Computed values

| Crystal | Symmetry | Case | measured | Theory | Remark | Result |
|---|---|---|---|---|---|---|
| (0001)-oriented hexagonal Gd2O3 surface | #164 | film thickness 5.8 Å | Gd2O3 (Ia-3): electron affinity = 2.5 eV | GGA-PBEsol | - | EA 2.91 eV |
| (010)-oriented PtZrSi2 surface | #26 | film thickness 13.8 Å | - | r²SCAN | - | density of states within about 0.2 eV of the Fermi energy 0.609 states/eV per atom |
| (11-20)-oriented wurtzite AlN surface | #186 | film thickness 9.4 Å | AlN (wurtzite, P63mc): electron affinity = 1.9 eV (298 K) | DFT-LDA | - | EA 3.19 eV |
| ordered Mg0.75Zn0.25S0.75Se0.25 | #38 | - | - | GGA-PBE | - | enthalpy of formation -1.23 eV/atom |
| TiSiO4 | I-4m2 | - | - | GGA-PBEsol | doubtful | harmonic average of the effective mass of holes over crystal directions 4.211 m₀ |
| W3TaS8 | #8 | 2D sheet, 1-layer | - | PET-MAD-S 1.6 (machine-learned potential) | doubtful: it includes the strain energy of another functional's geometry | enthalpy of formation -1.01 eV/atom |
| As4P3Br3 | Cm | sheet, 1 layer | - | HSE06@PBE | - | theoretical E_gap 1.46 eV |
| (010)-oriented Ge2SiN4 surface | #11 | film thickness 7.6 Å | - | DFT-LDA | - | theoretical minimum vertical band gap 0.822 eV |